First-principles data

DD-r2SCANH gives the point defect Be<sub>Se</sub> (site 1 of 2) in γ-indium monoselenide in R3m, #160 (1 of 14 replaced) a M<sub>tot</sub> per cell of 2 μ_B and a largest local spin magnetic moment μ<sub>spin</sub> of 0.414 μ_B.
r2SCAN+D3(BJ) gives the point defect N<sub>O</sub> in Cd<sub>2</sub>OS in P3m1, #156 (doped with 11.1% nitrogen) (remark: doubtful) a M<sub>tot</sub> per cell of 0.001 μ_B and a largest local spin magnetic moment μ<sub>spin</sub> of 0.000 μ_B.
GGA-PBEsol predicts that the point defect Mn<sub>Nb</sub> in A15 Nb<sub>3</sub>Ir (1 of 24 replaced) (remark: doubtful) has a M<sub>tot</sub> per cell of 1.967 μ_B.
r²SCAN predicts that Re substituting for Nb in GdNbO4 in C2/c (12.5% Re) has a M<sub>tot</sub> per cell of 58 μ_B and a largest local spin magnetic moment μ<sub>spin</sub> of 6.757 μ_B.
r2SCAN+rVV10 predicts that a neutral Ti vacancy in Ti2Cr2GaS8 in Imm2 (26-atom cell) has a M<sub>tot</sub> per cell of 9.976 μ_B and a largest local spin magnetic moment μ<sub>spin</sub> of 2.801 μ_B.
TASK predicts that the point defect Mn<sub>Cd</sub> in MgCdHgTe<sub>3</sub> in P-4m2, #115 (1 of 4 replaced) has a M<sub>tot</sub> per cell of 4.998 μ_B and a largest local spin magnetic moment μ<sub>spin</sub> of 4.526 μ_B.
r2SCAN+D4 gives the point defect C<sub>N</sub> (next to 3 B) in AlB<sub>4</sub>N<sub>5</sub> in Imm2, #44 (1 of 25 replaced) a M<sub>tot</sub> per cell of 1 μ_B and a largest local spin magnetic moment μ<sub>spin</sub> of 0.310 μ_B.
GGA-PBEsol predicts that the point defect Ge<sub>Ga</sub> in ScGaAl<sub>2</sub>N<sub>4</sub> in Cmmm, #65 (1 of 4 replaced) (remark: doubtful) has a M<sub>tot</sub> per cell of 0.144 μ_B and a largest local spin magnetic moment μ<sub>spin</sub> of 0.049 μ_B.
HSE predicts that the point defect As<sub>Se</sub> in Sr<sub>2</sub>Mn<sub>2</sub>OSe<sub>2</sub>F<sub>2</sub> in I4/mmm, #139 (1 of 8 replaced) (remark: doubtful) has a M<sub>tot</sub> per cell of 0.000 μ_B and a largest local spin magnetic moment μ<sub>spin</sub> of 4.430 μ_B.
HISS predicts that a neutral O vacancy (next to 4 Mg and 2 Ni) in Mg6CrNiO8 in P4/mmm (32-atom cell) has a M<sub>tot</sub> per cell of 10.01 μ_B and a largest local spin magnetic moment μ<sub>spin</sub> of 3.073 μ_B.
r²SCAN gives the point defect I<sub>Se</sub> in kesterite CZTSe (1 of 20 replaced) (remark: doubtful) a M<sub>tot</sub> per cell of 0.250 μ_B and a largest local spin magnetic moment μ<sub>spin</sub> of 0.041 μ_B.
r²SCAN predicts that the point defect K<sub>Ca</sub> in calcium stannate in R-3, #148 (1 of 6 replaced) has a M<sub>tot</sub> per cell of 1 μ_B and a largest local spin magnetic moment μ<sub>spin</sub> of 0.215 μ_B.
r²SCAN gives Pb substituting for In (site 2 of 2) in TlInBr3 in R3 (1 in 6) (remark: doubtful: the moment doesn't fit the electron count, so bands are partly filled on this k-mesh) a M<sub>tot</sub> per cell of 0.556 μ_B and a largest local spin magnetic moment μ<sub>spin</sub> of 0.144 μ_B.
r²SCAN predicts that the point defect Sc<sub>Sn</sub> in Sr2PbO4-type cadmium stannate (1 of 4 replaced) has a M<sub>tot</sub> per cell of 1 μ_B and a largest local spin magnetic moment μ<sub>spin</sub> of 0.138 μ_B.
BEEF-vdW gives the neutral point defect V<sub>Mg</sub> (site 1 of 3) in Mg<sub>3</sub>GaAlN<sub>4</sub> in Cc, #9 (simulation box of 36 atoms) (remark: doubtful: the moment doesn't fit the electron count, so bands are partly filled on this k-mesh) a M<sub>tot</sub> per cell of 0.742 μ_B and a largest local spin magnetic moment μ<sub>spin</sub> of 0.102 μ_B.
r²SCAN predicts that the point defect Ru<sub>Ti</sub> in GdFeO3-type YTiO<sub>3</sub> (1 of 8 replaced) has a M<sub>tot</sub> per cell of 6 μ_B and a largest local spin magnetic moment μ<sub>spin</sub> of 0.691 μ_B.
r²SCAN gives Au substituting for Cd (site 2 of 3) in ScCd3InO6 in R3m (1 in 12) a M<sub>tot</sub> per cell of 1 μ_B and a largest local spin magnetic moment μ<sub>spin</sub> of 0.258 μ_B.
GGA-PBEsol predicts that the point defect Br<sub>Te</sub> in NaLiTe in Pnma, #62 (1 of 8 replaced) (remark: doubtful) has a M<sub>tot</sub> per cell of 0.152 μ_B and a largest local spin magnetic moment μ<sub>spin</sub> of 0.004 μ_B.
r2SCAN+D3(BJ)-ATM gives the neutral point defect V<sub>H</sub> (1-fold site) in Cs<sub>2</sub>CaH<sub>4</sub> in I4/mmm, #139 (simulation box of 35 atoms) a M<sub>tot</sub> per cell of 1 μ_B and a largest local spin magnetic moment μ<sub>spin</sub> of 0.034 μ_B.
MS-B86bl predicts that a neutral Ag-on-Hf antisite in AgInHfS4 in Imma (56-atom cell) has a M<sub>tot</sub> per cell of 1 μ_B and a largest local spin magnetic moment μ<sub>spin</sub> of 0.152 μ_B.
SCAN predicts that the point defect P<sub>O</sub> in zircon-type lutetium orthovanadate (doped with 12.5% phosphorus) has a M<sub>tot</sub> per cell of 1 μ_B and a largest local spin magnetic moment μ<sub>spin</sub> of 0.347 μ_B.
TM gives Nb substituting for Mo in V2WMoTe8 in P3m1 (1 in 4) (remark: doubtful: the moment doesn't fit the electron count, so bands are partly filled on this k-mesh) a M<sub>tot</sub> per cell of 7.248 μ_B and a largest local spin magnetic moment μ<sub>spin</sub> of 0.987 μ_B.
HSE gives the neutral point defect V<sub>In</sub> in RbInP in C2/m, #12 (simulation box of 36 atoms) (remark: doubtful: the moment doesn't fit the electron count, so bands are partly filled on this k-mesh) a M<sub>tot</sub> per cell of 0.502 μ_B and a largest local spin magnetic moment μ<sub>spin</sub> of 0.154 μ_B.
LDA predicts that the neutral point defect V<sub>Mn</sub> (site 2 of 2) in MgMn<sub>2</sub>P<sub>2</sub>O<sub>8</sub>F<sub>2</sub> in P1, #1 (simulation box of 30 atoms) has a M<sub>tot</sub> per cell of 9 μ_B and a largest local spin magnetic moment μ<sub>spin</sub> of 2.970 μ_B.